Simulation summary

r2SCAN predicts that AlSnF5 in P2_1 has a formation enthalpy of -3.2 eV/atom. HSE06 gives Sr6GeN2Se in Pmn2_1 a formation enthalpy of -0.9 eV/atom. r2SCAN+rVV10 gives Be3PoTe2 in P3m1 a formation enthalpy of -0.3 eV/atom. r2SCAN gives Sn4Sb3 in R-3m a formation enthalpy of 0.0 eV/atom. r2SCAN+rVV10 gives NaGaTe3 in Pnma a formation enthalpy of -0.6 eV/atom. r2SCAN predicts that MnFeNi2B4 in Pmm2 has a formation enthalpy of -0.3 eV/atom. r2SCAN+U predicts that MgNi2O4 in P4_122 has a formation enthalpy of -1.6 eV/atom. r2SCAN+rVV10 predicts that Pd2Bi in P6_3/mmc has a formation enthalpy of -0.2 eV/atom. HSE06 predicts that ZnSi7P2 in P-4m2 has a formation enthalpy of -0.1 eV/atom. r2SCANh predicts that MgTiMoO6 in P3 has a formation enthalpy of -2.7 eV/atom. r2SCAN+U predicts that BiMnCrO5 in Pbam has a formation enthalpy of -1.9 eV/atom. HSE06 gives Ag2B4O7 in Fdd2 a formation enthalpy of -1.9 eV/atom. r2SCAN predicts that Sr4Ga4Al3Ge16 in P-43n has a formation enthalpy of -0.3 eV/atom. r2SCAN+rVV10 gives Hf3Nb3Sb2 in R32 a formation enthalpy of -0.3 eV/atom. r2SCAN gives NaLa3O4 in Pm-3m a formation enthalpy of -2.9 eV/atom. r2SCAN predicts that ZnAl3GeN5 in P21 has a formation enthalpy of -1.1 eV/atom. HSE06 predicts that Zr4O5N2 in I4cm has a formation enthalpy of -3.0 eV/atom. r2SCAN gives CaMg8Ag4 in I4/mmm a formation enthalpy of -0.2 eV/atom. r2SCAN+rVV10 gives CaCuOI2 in P-3m1 a formation enthalpy of -1.2 eV/atom. r2SCAN predicts that TbB3O6 in Pca21 has a formation enthalpy of -3.0 eV/atom. r2SCAN+U predicts that Sr7Mn4O15 in P2_1/c has a formation enthalpy of -2.7 eV/atom. HSE06 predicts that hafnium oxysulfide in P4/nmm has a formation enthalpy of -2.6 eV/atom. r2SCAN+rVV10 predicts that MgAl2Te4 in R-3m has a formation enthalpy of -0.7 eV/atom. rev-vdW-DF2 gives Rh3AlBi2 in P-62m a formation enthalpy of -0.1 eV/atom.